Simulation summary

Calculations on Pd9TaV2 [P-3m1] with BLYP (remark: doubtful: it includes the strain energy of another functional's geometry) yield a ΔH_mix relative to VPd3 (Pm-3m) and TaPd3 (Pm-3m) of -59.71 meV per atom.